Computed values

Calculations on HfGeS (space group P4/nmm) with r2SCAN+rVV10 yield a Wulff shape elongation of 1, a flatness of the crystal's equilibrium form of 1.64, a proportion of the equilibrium particle surface occupied by the dominant facet type of 39 %, an area-weighted mean surface energy from the Wulff construction of 1.08 J/m^2, a formation energy ΔE_f for a 5 nm crystallite of -1.073 eV atom⁻¹ and a sphericity Ψ of the equilibrium particle shape of 0.88.

With DFT (r2SCAN), we obtain for AgBiNa (space group P-6m2, No. 187) a Wulff shape elongation of 1, a flatness of the crystal's equilibrium form of 1.617, an area-weighted mean surface energy from the Wulff construction of 0.40 J/m^2, a formation energy ΔE_f for a 5 nm crystallite of -0.135 eV atom⁻¹ and a sphericity Ψ of the equilibrium particle shape of 0.90.

With r2SCAN+rVV10, we obtain for Ag5CdMg2 (space group C2/m, No. 12) a Wulff shape elongation of 1.01, a flatness of the crystal's equilibrium form of 1, an area-weighted mean surface energy from the Wulff construction of 1.151 J/m^2, a formation energy ΔE_f for a 5 nm crystallite of 0.035 eV atom⁻¹ and a sphericity Ψ of the equilibrium particle shape of 0.94.

Calculations on beta-O2Pt with r2SCAN+rVV10 yield a Wulff shape elongation of 1.25, a flatness of the crystal's equilibrium form of 1.018, a proportion of the equilibrium particle surface occupied by the dominant facet type of 36 %, an area-weighted mean surface energy from the Wulff construction of 2.07 J/m^2, a formation energy ΔE_f for a 5 nm crystallite of -0.493 eV atom⁻¹ and a sphericity Ψ of the equilibrium particle shape of 0.93.

Calculations on Se5Zr (space group Cmcm, No. 63) with r2SCAN+rVV10 yield a Wulff shape elongation of 1.38, a flatness of the crystal's equilibrium form of 3.08, a proportion of the equilibrium particle surface occupied by the dominant facet type of 54 %, an area-weighted mean surface energy from the Wulff construction of 0.29 J/m^2, a formation energy ΔE_f for a 5 nm crystallite of -0.712 eV atom⁻¹ and a sphericity Ψ of the equilibrium particle shape of 0.716.

Calculations on takedaite (B2Ca3O6) with DFT (r2SCAN) yield a Wulff shape elongation of 1, a flatness of the crystal's equilibrium form of 1.62, a proportion of the equilibrium particle surface occupied by the dominant facet type of 36 %, an area-weighted mean surface energy from the Wulff construction of 0.92 J/m^2, a formation energy ΔE_f for a 5 nm crystallite of -3.058 eV atom⁻¹ and a sphericity Ψ of the equilibrium particle shape of 0.90.

With r2SCAN+rVV10, we obtain for ordered Mg1.5Hg0.5Ag (space group P4/mmm, No. 123) a Wulff shape elongation of 1, a flatness of the crystal's equilibrium form of 1.02, an area-weighted mean surface energy from the Wulff construction of 1.002 J/m^2, a formation energy ΔE_f for a 5 nm crystallite of -0.065 eV atom⁻¹ and a sphericity Ψ of the equilibrium particle shape of 0.95.

With DFT (r2SCAN), we obtain for As2Nb (space group C2/m, No. 12) a Wulff shape elongation of 1.07, a flatness of the crystal's equilibrium form of 1.24, a proportion of the equilibrium particle surface occupied by the dominant facet type of 21 %, an area-weighted mean surface energy from the Wulff construction of 1.28 J/m^2, a formation energy ΔE_f for a 5 nm crystallite of -0.419 eV atom⁻¹ and a sphericity Ψ of the equilibrium particle shape of 0.92.

Calculations on Co8MnY3 (space group R3m, No. 160) with DFT (r2SCAN) yield a Wulff shape elongation of 1, a flatness of the crystal's equilibrium form of 1.07, a proportion of the equilibrium particle surface occupied by the dominant facet type of 21 %, an area-weighted mean surface energy from the Wulff construction of 1.636 J/m^2, a formation energy ΔE_f for a 5 nm crystallite of 0.089 eV atom⁻¹ and a sphericity Ψ of the equilibrium particle shape of 0.96.

With r2SCAN+rVV10, we obtain for ClLa4Sb3 (space group I4/mmm, No. 139) a Wulff shape elongation of 1.08, a flatness of the crystal's equilibrium form of 1, an area-weighted mean surface energy from the Wulff construction of 0.65 J/m^2, a formation energy ΔE_f for a 5 nm crystallite of -1.443 eV atom⁻¹ and an area fraction of {001} facets in the Wulff shape of 30 %.

Calculations on Ga2O5Zr (space group Cmcm, No. 63) with DFT (r2SCAN) yield a Wulff shape elongation of 1.08, a flatness of the crystal's equilibrium form of 1.14, a proportion of the equilibrium particle surface occupied by the dominant facet type of 57 %, an area-weighted mean surface energy from the Wulff construction of 1.03 J/m^2, a formation energy ΔE_f for a 5 nm crystallite of -2.503 eV atom⁻¹ and a sphericity Ψ of the equilibrium particle shape of 0.874.

With DFT (r2SCAN), we obtain for N4Y3Zr2 (space group P-3m1, No. 164) a Wulff shape elongation of 1, a flatness of the crystal's equilibrium form of 1.21, a proportion of the equilibrium particle surface occupied by the dominant facet type of 67 %, an area-weighted mean surface energy from the Wulff construction of 1.23 J/m^2, a formation energy ΔE_f for a 5 nm crystallite of -1.562 eV atom⁻¹ and a sphericity Ψ of the equilibrium particle shape of 0.85.

Calculations on La4ZnTe3 (space group Cmmm) with r2SCAN+rVV10 yield a Wulff shape elongation of 1, a flatness of the crystal's equilibrium form of 1.05, a proportion of the equilibrium particle surface occupied by the dominant facet type of 67 %, an area-weighted mean surface energy from the Wulff construction of 0.667 J/m^2, a formation energy ΔE_f for a 5 nm crystallite of -1.229 eV atom⁻¹ and a sphericity Ψ of the equilibrium particle shape of 0.81.

Calculations on Cu2Ni3Se8 (space group C2/m, No. 12) with r2SCAN+rVV10 yield a Wulff shape elongation of 1.06, a flatness of the crystal's equilibrium form of 1.64, a proportion of the equilibrium particle surface occupied by the dominant facet type of 30 %, an area-weighted mean surface energy from the Wulff construction of 0.56 J/m^2, a formation energy ΔE_f for a 5 nm crystallite of -0.173 eV atom⁻¹ and a sphericity Ψ of the equilibrium particle shape of 0.89.

With r2SCAN+rVV10, we obtain for CaAuIn (space group Pnma) a Wulff shape elongation of 1.01, a flatness of the crystal's equilibrium form of 1.13, a proportion of the equilibrium particle surface occupied by the dominant facet type of 23 %, an area-weighted mean surface energy from the Wulff construction of 0.98 J/m^2, a formation energy ΔE_f for a 5 nm crystallite of -0.572 eV atom⁻¹ and a sphericity Ψ of the equilibrium particle shape of 0.96.

Calculations on SiSn2Ti4V (space group I4/mcm, No. 140) with r2SCAN+rVV10 yield a Wulff shape elongation of 1, a flatness of the crystal's equilibrium form of 1.01, a proportion of the equilibrium particle surface occupied by the dominant facet type of 22 %, an area-weighted mean surface energy from the Wulff construction of 1.986 J/m^2, a formation energy ΔE_f for a 5 nm crystallite of -0.287 eV atom⁻¹ and a sphericity Ψ of the equilibrium particle shape of 0.98.

With DFT (r2SCAN), we obtain for Co5Ga (space group C2/m, No. 12) a Wulff shape elongation of 1, a flatness of the crystal's equilibrium form of 1.02, an area-weighted mean surface energy from the Wulff construction of 2.051 J/m^2, a formation energy ΔE_f for a 5 nm crystallite of 0.163 eV atom⁻¹ and a sphericity Ψ of the equilibrium particle shape of 0.94.

With DFT (r2SCAN), we obtain for LaMn2Si2 (space group I4/mmm) a Wulff shape elongation of 1, a flatness of the crystal's equilibrium form of 1.28, a proportion of the equilibrium particle surface occupied by the dominant facet type of 58 %, an area-weighted mean surface energy from the Wulff construction of 1.245 J/m^2, a formation energy ΔE_f for a 5 nm crystallite of -0.443 eV atom⁻¹ and a sphericity Ψ of the equilibrium particle shape of 0.91.

Calculations on Br4S9V4 (space group P4/nmm, No. 129) with DFT (r2SCAN) yield a Wulff shape elongation of 1 and a proportion of the equilibrium particle surface occupied by the dominant facet type of 79 %.

Calculations on double perovskite Ho2MnNiO6 with r2SCAN+U yield a Wulff shape elongation of 1.01, a flatness of the crystal's equilibrium form of 1.06, a proportion of the equilibrium particle surface occupied by the dominant facet type of 33 %, an area-weighted mean surface energy from the Wulff construction of 1.67 J/m^2, a formation energy ΔE_f for a 5 nm crystallite of -2.765 eV atom⁻¹ and a sphericity Ψ of the equilibrium particle shape of 0.924.

With r2SCAN+rVV10, we obtain for Ga2Te5 (space group I4/m, No. 87) a Wulff shape elongation of 1.36, a flatness of the crystal's equilibrium form of 1, a proportion of the equilibrium particle surface occupied by the dominant facet type of 27 %, an area-weighted mean surface energy from the Wulff construction of 0.38 J/m^2, a formation energy ΔE_f for a 5 nm crystallite of -0.192 eV atom⁻¹ and a sphericity Ψ of the equilibrium particle shape of 0.94.

Calculations on CaZn2 (space group Imma) with r2SCAN+rVV10 yield a Wulff shape elongation of 1.25, a flatness of the crystal's equilibrium form of 1.02, a proportion of the equilibrium particle surface occupied by the dominant facet type of 42 %, an area-weighted mean surface energy from the Wulff construction of 0.975 J/m^2, a formation energy ΔE_f for a 5 nm crystallite of -0.147 eV atom⁻¹ and a sphericity Ψ of the equilibrium particle shape of 0.93.

With r2SCAN+rVV10, we obtain for AgNbO3 (space group Cmcm, No. 63) (remark: with most of the surface rearranged) a Wulff shape elongation of 1.091, a flatness of the crystal's equilibrium form of 1.11, a proportion of the equilibrium particle surface occupied by the dominant facet type of 36 %, an area-weighted mean surface energy from the Wulff construction of 1.14 J/m^2, a formation energy ΔE_f for a 5 nm crystallite of -2.005 eV atom⁻¹ and a sphericity Ψ of the equilibrium particle shape of 0.95.

Calculations on BCoFe (space group Fmmm, No. 69) with DFT (r2SCAN) yield a Wulff shape elongation of 1.044, a flatness of the crystal's equilibrium form of 1.03, an area-weighted mean surface energy from the Wulff construction of 2.63 J/m^2, a formation energy ΔE_f for a 5 nm crystallite of -0.031 eV atom⁻¹ and a sphericity Ψ of the equilibrium particle shape of 0.96.